We ran DFT (PBEsol) on Na6GeO (P-6m2) and found that its electronic density of states near the Fermi level (within about 0.2 eV) is 0.331 states/eV per atom. We ran DFT (PBE) on trigonal IrMo (P-3m1) (in the unit cell of RuIr) and found that its electronic density of states near the Fermi level (within about 0.2 eV) is 0.815 states/eV per atom and its average electron speed at the Fermi level is 4.824 10⁵ m/s. When cubic AlAuCdSc (F-43m) is calculated with DFT-LDA, the electronic density of states near the Fermi level (within about 0.2 eV) is 0.334 states/eV per atom and the average electron speed at the Fermi level is 7.083 10⁵ m/s. When tetragonal CuMg (P4mm) is calculated with DFT (r2SCAN) (remark: doubtful), the electronic density of states near the Fermi level (within about 0.2 eV) is 0.312 states/eV per atom. We ran DFT (PBE) on monoclinic ClH2Li2P (Pm) (remark: doubtful) and found that its electronic density of states near the Fermi level (within about 0.2 eV) is 0.059 states/eV per atom. When TaVSe5 (I4mm) (at 2 GPa) is calculated with DFT (PBE), the electronic density of states near the Fermi level (within about 0.2 eV) is 0.652 states/eV per atom. We ran DFT (PBE) on trigonal Al4Cu2Ni3Pt (P3m1) and found that its electronic density of states near the Fermi level (within about 0.2 eV) is 0.517 states/eV per atom. When monoclinic NbSi4TaZr2 (P2/m) ((100)-plane biaxial strain: +2%) is calculated with DFT-LDA, the electronic density of states near the Fermi level (within about 0.2 eV) is 0.580 states/eV per atom. We ran DFT (PBE) on trigonal NbO6V2 (P-3m1) (remark: doubtful: the average over energy may be far from the value at the Fermi level itself, and can even change the other way) and found that its electronic density of states near the Fermi level (within about 0.2 eV) is 0.572 states/eV per atom. When hexagonal CCrMoN (P-6m2) is calculated with DFT (PBE), the electronic density of states near the Fermi level (within about 0.2 eV) is 0.375 states/eV per atom. When hexagonal AsIW (P-6m2) is calculated with PBE+D3(BJ), the electronic density of states near the Fermi level (within about 0.2 eV) is 0.764 states/eV per atom. When orthorhombic Br2LaN2V (Pmm2) (in the unit cell of LaNbN2Br2) is calculated with PBE+D3(BJ) (remark: doubtful), the electronic density of states near the Fermi level (within about 0.2 eV) is 0.148 states/eV per atom. When NaCl-type ScSe is calculated with DFT (PBEsol), the electronic density of states near the Fermi level (within about 0.2 eV) is 0.587 states/eV per atom and the average electron speed at the Fermi level is 6.735 10⁵ m/s. We ran DFT (PBEsol) on inverse perovskite AlCSc3 (remark: doubtful) and found that its electronic density of states near the Fermi level (within about 0.2 eV) is 0.217 states/eV per atom. We ran revPBE on hexagonal B2V (P6/mmm) (in the unit cell of TiB2) and found that its electronic density of states near the Fermi level (within about 0.2 eV) is 0.542 states/eV per atom and its average electron speed at the Fermi level is 4.034 10⁵ m/s. We ran DFT (r2SCAN) on orthorhombic GeN2Zn (Ima2) (pressurized to 5 GPa) and found that its electronic density of states near the Fermi level (within about 0.2 eV) is 0.078 states/eV per atom.